First-principles data

DFT-r2SCAN predicts that the point defect Ir(Al) in wurtzite AlN (most favourable atomic arrangement for each defect charge) (remark: not checked against measurements) has a relaxation volume in charge state 0 of 5.7 Å³, a rate of change of formation energy with (001) in-plane biaxial tensile strain at charge 0 of -216 meV/% and a strain coefficient of the formation energy for uniaxial stress along [100], tension positive, charge state q = 0 of -77 meV/%.